DFT results

When LaO4V in #88 (starting from the I41/a structure) is calculated with HSE06, the computed smallest direct gap is 4.732 eV.
We ran PBEsol on CMgN2 in #166 and found that its volume is 7.1 Å³/atom.
We ran PBEsol on GeO8Se2Tl2 in #166 and found that its volume is 15.5 Å³/atom.
When Pt5Ta in #65 is calculated with EAM (force field), the volume is 15.5 Å³/atom.
When MoWSe6 in C2/m is calculated with PBEsol, the volume is 21.5 Å³/atom.
When Al4AsS3 in #139 (+2.4% uniaxial strain parallel to [001]) is calculated with r2SCAN, the volume is 17.5 Å³/atom.
When Al2NiPt in #119 is calculated with PBEsol, the density of states within about 0.2 eV of the Fermi level is 0.242 states/eV per atom, the mean Fermi velocity is 7.633 10⁵ m/s, the shear modulus (Hill average) is 52.83 GPa, the Young's modulus (Hill average) is 144.8 GPa, the Drude plasma energy (mean over directions) is 5.528 eV and the Drude plasma energy (in the basal plane) is 6.110 eV.
When Al6As2N3P in #157 is calculated with PBEsol, the elastic constant C33 is 231.6 GPa, the elastic constant C44 is 44.00 GPa, the Poisson's ratio (Hill average) is 0.307, the Vickers hardness (empirical estimate) is 7.219 GPa, the longitudinal speed of sound in a polycrystal is 7.089 km/s and the transverse speed of sound in a polycrystal is 3.738 km/s.